first intermediate in the aqueous cleavage of the Si-O bond of Si(OH)3-OAs(OH)2 (a cluster model of arsenic-doped oxide) by water, 3 further explicit waters, in pure water, associative path; at this point: adduct
functional: B3LYP-D4/C-PCM
Si–O distance to the leaving group: 1.742 Å

the first transition state in the aqueous cleavage of the Si-O bond of Si(OH)F2-OH by H3PO4, 3 further explicit waters, etchant at 1 mol/L, associative path; at this point: Si-O forms
functional: B3LYP-D4/C-PCM
Si–O distance to the leaving group: 1.614 Å
abs(ν$_{imag}$): 138 cm^-1
silicon–oxygen separation along the forming bond: 2.262 Å
angle between the forming bond and the leaving-group bond: 86 deg

gaseous Si(O)MeCl, name: chloro(methyl)oxosilicon
functional: ωB97X-D3(BJ)
interatomic distance d(Si-O): 1.511 Å
interatomic distance d(Si-C): 1.843 Å
interatomic distance d(Si-Cl): 2.027 Å
θ(C–Si–Cl): 109 deg
θ(C–Si–O): 128 deg
θ(Cl–Si–O): 123 deg

transition state of the gas-phase ligand exchange Ir(acac)(CO)2 + SiH(CH3)3 → IrH(CO)2 + Si(CH3)3(OC(CH3)(CHC(CH3)(O))), singlet path, step 1 of 2; acac: acetylacetonate
functional: ωB97X-D3(BJ)
Si–O distance (bond formed in the reaction): 3.16 Å
Mayer bond index of the Si-O bond that the reaction creates: 0.00

first transition state in the aqueous cleavage of the Si-O bond of Si(OCH2CH3)3-OCH2CH3 by water, 3 further explicit waters, in pure water, associative path; at this point: Si-O forms and 3 H transfers
functional: B3LYP-D4/C-PCM
Si–O distance to the leaving group: 1.754 Å
abs(ν$_{imag}$): 301 cm^-1
silicon–oxygen separation along the forming bond: 1.762 Å
angle between the forming bond and the leaving-group bond: 87 deg

second transition state in the aqueous cleavage of the Si-O bond of Si(OSi(OH)3)(OH)2-OSi(OH)3 (a cluster model of SiO2) by HF2⁻, 3 further explicit waters, etchant at 1 mol/L, associative path; at this point: H transfer
functional: B3LYP-D4/C-PCM
Si–O distance to the leaving group: 1.871 Å
abs(ν$_{imag}$): 165 cm^-1

the third intermediate in the aqueous cleavage of the Si-O bond of SiF3-OB(OH)2 (a cluster model of borosilicate glass) by water, 3 further explicit waters, in pure water, associative path; at this point: adduct
functional: B3LYP-D4/C-PCM
Si–O distance to the leaving group: 2.020 Å

the second intermediate in the aqueous cleavage of the Si-O bond of Si(OH)3-OGa(OH)2(H2O) (a cluster model of a silicate of Ga) by HF2⁻, 3 further explicit waters, etchant at 1 mol/L, associative path; at this point: adduct
functional: B3LYP-D4/C-PCM
Si–O distance to the leaving group: 1.798 Å
new-bond length d(Si–F): 1.729 Å
angle between the newly formed bond and the leaving-group bond: 179 deg

second transition state in the aqueous cleavage of the Si-O bond of Si(OH)2-O in the ring Si(OH)2O(Si(OH)2O)3 (a cluster model of SiO2) by acid hydrolysis with H3O⁺, 3 further explicit waters, etchant at 1 mol/L, associative path; at this point: H transfer
functional: B3LYP-D4/C-PCM
Si–O distance to the leaving group: 1.842 Å
abs(ν$_{imag}$): 560 cm^-1

first transition state in the aqueous cleavage of the Si-O bond of Si(C3H7)(OH)2-OSiH3 (a cluster model of a low-k film or a silane's monolayer) by HF, 3 further explicit waters, etchant at 1 mol/L, associative path; at this point: Si-F forms and H transfer
functional: B3LYP-D4/C-PCM
Si–O distance to the leaving group: 1.704 Å
abs(ν$_{imag}$): 154 cm^-1
silicon–fluorine separation along the forming bond: 2.140 Å
angle between the forming bond and the leaving-group bond: 173 deg

the second intermediate in the aqueous cleavage of the Si-O bond of SiF3-OB(OH)2 (a cluster model of borosilicate glass) by water, 3 further explicit waters, in pure water, associative path; at this point: adduct
functional: B3LYP-D4/C-PCM
Si–O distance to the leaving group: 1.659 Å

first intermediate in the cleavage of the Si–O bond of the SiO$_{2}$ cluster model Si(OSiH$_{3}$)$_{3}$-OH by NH$_{2}$O⁻ in water, 3 further explicit waters, etchant at 1 mol/L, associative path; at this point: adduct
functional: B3LYP-D4/C-PCM
Si–O distance to the leaving group: 1.691 Å

first transition state in the aqueous cleavage of the Si-O bond of Si(OH)3-OTi(OH)3 (a cluster model of a silicate of Ti) by HF, 3 further explicit waters, etchant at 1 mol/L, associative path; at this point: Si-F forms
functional: B3LYP-D4/C-PCM
Si–O distance to the leaving group: 1.655 Å
abs(ν$_{imag}$): 177 cm^-1
silicon–fluorine separation along the forming bond: 2.116 Å
angle between the forming bond and the leaving-group bond: 84 deg

fifth transition state in the aqueous cleavage of the Si-O bond of Si(OSiH3)2(OH)-OH (a cluster model of SiO2) by HF with H3O⁺, 3 further explicit waters, etchant at 1 mol/L, its parts already together, associative path; at this point: Si-O breaks
functional: B3LYP-D4/C-PCM
Si–O distance to the leaving group: 2.333 Å
abs(ν$_{imag}$): 154 cm^-1

third intermediate in the aqueous cleavage of the Si-O bond of SiF3-OPO(OH)2 (a cluster model of phosphosilicate glass) by HF2⁻, 3 further explicit waters, etchant at 1 mol/L, associative path; at this point: adduct
functional: B3LYP-D4/C-PCM
Si–O distance to the leaving group: 1.776 Å

third transition state in the aqueous cleavage of the Si-O bond of SiF3-OPO(OH)2 (a cluster model of phosphosilicate glass) by HF, 3 further explicit waters, etchant at 1 mol/L, associative path; at this point: H transfer
functional: B3LYP-D4/C-PCM
Si–O distance to the leaving group: 2.007 Å
abs(ν$_{imag}$): 70 cm^-1

the third transition state in the aqueous cleavage of the Si-O bond of Si(OSiH3)(OH)2-OSiH3 (a cluster model of SiO2) by water (helped by NH4⁺), 3 further explicit waters, etchant at 1 mol/L, associative path; at this point: H transfer
functional: B3LYP-D4/C-PCM
Si–O distance to the leaving group: 1.878 Å
abs(ν$_{imag}$): 554 cm^-1

first transition state in the aqueous cleavage of the Si-O bond of SiF3-OSiH3 (a cluster model of SiO2) by HF2⁻ with NH4⁺, 3 further explicit waters, etchant at 1 mol/L, its parts already together, associative path; at this point: Si-F forms and H transfer
functional: B3LYP-D4/C-PCM
Si–O distance to the leaving group: 1.594 Å
abs(ν$_{imag}$): 98 cm^-1
silicon–fluorine separation along the forming bond: 2.340 Å
angle between the forming bond and the leaving-group bond: 81 deg

first intermediate in the aqueous cleavage of the Si-O bond of SiF2-O in the ring SiF2O(SiH2O)3 (a cluster model of SiO2) by water, 3 further explicit waters, in pure water, associative path; at this point: adduct
functional: B3LYP-D4/C-PCM
Si–O distance to the leaving group: 1.648 Å

first intermediate in the aqueous cleavage of the Si-O bond of Si(OH)3-OSiH3 (a cluster model of SiO2) by water (helped by HF), 3 further explicit waters, etchant at 1 mol/L, associative path; at this point: adduct
functional: B3LYP-D4/C-PCM
Si–O distance to the leaving group: 1.690 Å

third transition state (TS3) in the mechanism by which HF breaks the Si–O bond of Si(OSiH$_{3}$)$_{2}$(OCH$_{3}$)-OSiH$_{3}$ (a cluster representing SiO$_{2}$) in water, 3 further explicit waters, etchant at 1 mol/L, associative path; at this point: Si-O breaks
functional: B3LYP-D4/C-PCM
Si–O distance to the leaving group: 2.239 Å
abs(ν$_{imag}$): 106 cm^-1

gas-phase reaction Si(OCH3)3(CH2CH2CH3) + cyclo[OSiH2OSiH2OSiH2] → Si(OCH3)2(CH2CH2CH3)(OSiH2OSiH2OSiH2OCH3), second reactant: a molecular model of a siloxane ring of three Si; surface modeled: silica
functional: ωB97X-D3(BJ)
distance in the product between the formerly bonded Si and O atoms: 3.33 Å
Mayer bond order of the broken Si-O bond in the product: 0.00
r(Si–O) for the bond formed in the product: 1.64 Å
Hirshfeld charge on the less positive Si at the reaction site in the product: 0.46 e
Hirshfeld charge on the more positive Si at the reaction site in the product: 0.53 e

second intermediate in the aqueous cleavage of the Si-O bond of SiF3-OSi(OSiH3)3 (a cluster model of SiO2) by HF with H3O⁺, 3 further explicit waters, etchant at 1 mol/L, its parts already together, associative path; at this point: adduct
functional: B3LYP-D4/C-PCM
Si–O distance to the leaving group: 1.770 Å

first transition state in the aqueous cleavage of the Si-O bond of Si(OH)-O at a corner of the cage Si4O6, whose other corners bear H (a cluster model of SiO2) by acid hydrolysis with H3O⁺, 3 further explicit waters, etchant at 1 mol/L, associative path; at this point: Si-O forms
functional: B3LYP-D4/C-PCM
Si–O distance to the leaving group: 1.665 Å
abs(ν$_{imag}$): 98 cm^-1
silicon–oxygen separation along the forming bond: 2.472 Å
angle between the forming bond and the leaving-group bond: 81 deg

first transition state in the aqueous cleavage of the Si-O bond of Si(CH3)2(OH)-OSiH3 (a cluster model of a low-k organosilicate) by water, 3 further explicit waters, in pure water, associative path; at this point: Si-O forms and 2 H transfers
functional: B3LYP-D4/C-PCM
Si–O distance to the leaving group: 1.831 Å
abs(ν$_{imag}$): 718 cm^-1
silicon–oxygen separation along the forming bond: 1.874 Å
angle between the forming bond and the leaving-group bond: 174 deg

first intermediate in the aqueous cleavage of the Si-O bond of Si(OH)3-OAs(OH)2 (a cluster model of arsenic-doped oxide) by H3PO4, 3 further explicit waters, etchant at 1 mol/L, associative path; at this point: adduct
functional: B3LYP-D4/C-PCM
Si–O distance to the leaving group: 1.684 Å

gaseous SiOF⁻, singlet, anion of: fluorooxosilicon
functional: ωB97X-D3(BJ)
interatomic distance d(Si-O): 1.550 Å
interatomic distance d(Si-F): 1.689 Å
θ(F–Si–O): 110 deg

an intermediate of the gas-phase ligand exchange Ir(acac)(CO)2 + SiH2I2 → IrI(CO)2 + SiH2IOC(CH3)(CHC(CH3)(O)), singlet, with both the old and the new bonds; acac: acetylacetonate
functional: ωB97X-D3(BJ)
Si–O distance (bond formed in the reaction): 1.84 Å
Mayer bond index of the Si-O bond that the reaction creates: 0.61

second transition state in the aqueous cleavage of the Si-O bond of SiH-O at a corner of the cage Si4O6, whose other corners bear H (a cluster model of hydrogen silsesquioxane) by HF2⁻, 3 further explicit waters, etchant at 1 mol/L, associative path; at this point: Si-O breaks
functional: B3LYP-D4/C-PCM
Si–O distance to the leaving group: 2.230 Å
abs(ν$_{imag}$): 148 cm^-1

second transition state in the aqueous cleavage of the Si-O bond of Si(OH)3-OH by HF2⁻ with NH4⁺, 3 further explicit waters, etchant at 1 mol/L, its parts already together, associative path; at this point: H transfer
functional: B3LYP-D4/C-PCM
Si–O distance to the leaving group: 1.790 Å
abs(ν$_{imag}$): 434 cm^-1

the second transition state in the aqueous cleavage of the Si-O bond of Si(CH=CH2)(OH)2-OSiH3 (a cluster model of a low-k film or a silane's monolayer) by HF2⁻, 3 further explicit waters, etchant at 1 mol/L, associative path; at this point: Si-O breaks and H transfer
functional: B3LYP-D4/C-PCM
Si–O distance to the leaving group: 1.984 Å
abs(ν$_{imag}$): 151 cm^-1

third transition state in the aqueous cleavage of the Si-O bond of Si(OH)2F-OSiH3 (a cluster model of SiO2) by acid hydrolysis with H3O⁺, 3 further explicit waters, etchant at 1 mol/L, associative path; at this point: Si-O breaks
functional: B3LYP-D4/C-PCM
Si–O distance to the leaving group: 2.251 Å
abs(ν$_{imag}$): 156 cm^-1